Formula, Symmetry, System, Method, (S²σ/τ)_max at T = 300 K [×10¹⁰ W/(m K² s)], (S²σ/τ)_max at T = 600 K [×10¹⁰ W/(m K² s)], (S²σ/τ)_max at T = 900 K [×10¹⁰ W/(m K² s)]
BaBi2Nb2O9 (barium bismuth niobate), "I4/mmm, #139", valence-band holes, HSE06 + SOC, 7.8, 16, 24